PBEsol run on V2WRh [P4/mmm] finished: C33 = 397.1 GPa, C44 = 96.74 GPa, Voigt-Reuss-Hill Poisson ratio ν_VRH = 0.336, polycrystalline longitudinal elastic wave velocity vl = 5.689 km s⁻¹, vt (polycrystal) = 2.828 km s⁻¹, Debye temperature derived from elastic moduli = 394.1 K
PBEsol run on Co₂Ga₂Y [P4/nmm] finished: C33 = 174.6 GPa, C44 = 39.49 GPa, Voigt-Reuss-Hill Poisson ratio ν_VRH = 0.366, polycrystalline longitudinal elastic wave velocity vl = 4.961 km s⁻¹, vt (polycrystal) = 2.282 km s⁻¹, Debye temperature derived from elastic moduli = 307.0 K
rVV10 run on NbSe₈TiW₂ [P6̄m2] finished: C33 = 56.26 GPa, C44 = 9.50 GPa, Voigt-Reuss-Hill Poisson ratio ν_VRH = 0.275
HSE06 run on HfN₂W₃ [P4mm] finished: C33 = 555.5 GPa, C44 = 150.4 GPa, Voigt-Reuss-Hill Poisson ratio ν_VRH = 0.271
N12 run on N₇Nb₃Ta₄ [P6̄m2] finished: C33 = 850.6 GPa, C44 = 245.4 GPa, Voigt-Reuss-Hill Poisson ratio ν_VRH = 0.203
PBEsol run on ordered In₀.₅Ga₀.₅Bi [I4̄2d] finished: C33 = 53.18 GPa, C44 = 21.89 GPa, Voigt-Reuss-Hill Poisson ratio ν_VRH = 0.310, polycrystalline longitudinal elastic wave velocity vl = 2.909 km s⁻¹, vt (polycrystal) = 1.526 km s⁻¹, Debye temperature derived from elastic moduli = 155.8 K
PBEsol run on Zr2Pd2Cu2GaAl [P-4m2] finished: C33 = 173.5 GPa, C44 = 49.94 GPa, Voigt-Reuss-Hill Poisson ratio ν_VRH = 0.407
PBEsol run on Pt3Te2 [R32] finished: C33 = 191.5 GPa, C44 = 31.09 GPa, Voigt-Reuss-Hill Poisson ratio ν_VRH = 0.361, polycrystalline longitudinal elastic wave velocity vl = 3.597 km s⁻¹, vt (polycrystal) = 1.676 km s⁻¹, Debye temperature derived from elastic moduli = 204.3 K
PBEsol run on AsCNbTi [P6̄m2] finished: C33 = 351.2 GPa, C44 = 186.0 GPa, Voigt-Reuss-Hill Poisson ratio ν_VRH = 0.242, polycrystalline longitudinal elastic wave velocity vl = 7.304 km s⁻¹, vt (polycrystal) = 4.259 km s⁻¹, Debye temperature derived from elastic moduli = 591.5 K
PBEsol run on AlLuMgO₄ [R3m] finished: C33 = 258.5 GPa, C44 = 81.94 GPa, Voigt-Reuss-Hill Poisson ratio ν_VRH = 0.303, polycrystalline longitudinal elastic wave velocity vl = 6.581 km s⁻¹, vt (polycrystal) = 3.500 km s⁻¹, Debye temperature derived from elastic moduli = 516.4 K
PBEsol run on Al₂C₄Ti₃W₃ [P3m1] finished: C33 = 359.3 GPa, C44 = 148.3 GPa, Voigt-Reuss-Hill Poisson ratio ν_VRH = 0.234
rVV10 run on HfZrNbS6 [P312] finished: C33 = 49.28 GPa, C44 = 11.99 GPa, Voigt-Reuss-Hill Poisson ratio ν_VRH = 0.235
PBEsol run on BaGa₂MgZn₂ [P3̄m1] finished: C33 = 83.45 GPa, C44 = 28.39 GPa, Voigt-Reuss-Hill Poisson ratio ν_VRH = 0.237, polycrystalline longitudinal elastic wave velocity vl = 4.173 km s⁻¹, vt (polycrystal) = 2.449 km s⁻¹, Debye temperature derived from elastic moduli = 290.6 K
PBEsol run on Nb₃Pt₂V₃ [R32] finished: C33 = 316.5 GPa, C44 = 112.0 GPa, Voigt-Reuss-Hill Poisson ratio ν_VRH = 0.322, polycrystalline longitudinal elastic wave velocity vl = 5.583 km s⁻¹, vt (polycrystal) = 2.862 km s⁻¹, Debye temperature derived from elastic moduli = 385.1 K
PBEsol run on Al₂Ru₅Ta₂Ti [P4/mmm] finished: C33 = 426.8 GPa, C44 = 104.2 GPa, Voigt-Reuss-Hill Poisson ratio ν_VRH = 0.284
PBEsol run on Pd3C [P6322] finished: C33 = 287.2 GPa, C44 = 77.87 GPa, Voigt-Reuss-Hill Poisson ratio ν_VRH = 0.363, polycrystalline longitudinal elastic wave velocity vl = 5.261 km s⁻¹, vt (polycrystal) = 2.442 km s⁻¹, Debye temperature derived from elastic moduli = 350.3 K